Simulation summary

* TiVGe₂Si₂ (space group F222), 1 + 1 superlattice: DFT-PBE mean V–neighbor distance (10 nearest neighbors) 2.698 Å